| Crystal | System | Method | Remark | Interaction energy (0.9 Å apart) [eV] | Interaction energy (1 Å apart) [eV] | Interaction energy (1.1 Å apart) [eV] | Interaction energy (1.4 Å apart) [eV] | Interaction energy (1.5 Å apart) [eV] | Interaction energy (1.6 Å apart) [eV] |
|---|---|---|---|---|---|---|---|---|---|
| an isolated pair of neutral P and Hf atoms | lowest electronic state found, relative to the separate atoms | scalar-relativistic MP2 | not checked against measurements; lacks spin-orbit coupling, which matters here | 190.0 | 119.5 | 75.24 | 19.02 | 11.05 | 5.750 |